Simulation summary

## Ga₂MnNiPt₂Ti₂ (P-4m2)
DFT-r2SCAN results
total magnetic moment per atom: 0.08 μB per atom